LAK on r2SCAN geometries gives a Zn atom (bonded to 5 O; 3.63 Å from the defect) at an O vacancy holding one H (charge +1; as H on metal; the missing O was bonded to 3 In and 1 Ga; nearest metals In at 2.1 Å, In at 2.2 Å, Ga at 2.3 Å, In at 2.3 Å and Ga at 3.3 Å) in amorphous InGaZnO₄ (a-InGaZnO₄) (remark: such values missed their lab check; a learned potential made the glass; the sign means little, as η is near 1) a quadrupole coupling C_Q of ⁶⁷Zn of -21.7 MHz.